Calculated properties

We ran DFT-r2SCAN on a suspended (110)-oriented film, 0.63 nm in thickness, of RuAl (space group Pm-3m) (3 layers of atoms, upper face decorated with ordered chlorine adatoms (7.9 nm⁻²), J ∥ [1-10], T = 300 K) (remark: not checked against measurements; magnetic here, unlike the bulk, perhaps spuriously; functionals differ widely on its moments; the adsorbed atoms are so close that they probably repel and overlap) and found that its Sharvin conductance per unit width is 3.58 G₀/nm, its specific ballistic conductance G<sub>b</sub>/A is 0.438 ×10¹⁵ S/m², its ballistic G/A as a fraction of the bulk value is 0.322, its σ/σ<sub>bulk</sub> (same constant τ) is 0.257, its percentage of ballistic conductance carried by majority-spin electrons is 49 % and its ballistic conductance relative to the clean film along the same crystal direction is 0.511. When Ga on Ni's site in NiSi2 (space group Fm-3m) is calculated with RPBE (remark: not checked against measurements), the Ω<sub>rel</sub> is 15.2 Å³, the strain derivative of the formation energy under tensile biaxial strain in the (001) plane is -76 meV/% and the dE_f/dε (uniaxial stress ∥ [100], tensile ε > 0) is -22 meV/%. When W(C<sub>2</sub>H<sub>5</sub>)F<sub>2</sub>* → W(C<sub>2</sub>H<sub>5</sub>)F* + F* on W(110) is calculated with r²SCAN+rVV10//rev-vdW-DF2 (remark: the same calculation in rev-vdW-DF2 missed its lab check), the E<sub>a</sub> from the adsorbed reactant is 0.39 eV. When SiClF<sub>2</sub> on the silicon-terminated IrSi(011) surface, Miller index referred to axes b < a < c is calculated with RPBE//rev-vdW-DF2 (remark: the same calculation in rev-vdW-DF2 missed its lab check; some starts fell apart, so it may be short-lived), the energy of formation from HF(g), SiH<sub>4</sub>(g), HCl(g) and H<sub>2</sub>(g) is -3.71 eV.